{"compound": "cubic molybdenum (Mo)", "space_group": "Fm-3m, no. 225", "method": "PET-OMat-S (machine-learned potential)", "energy relative to the body-centred cubic (bcc) structure [meV atom⁻¹]": 402.4}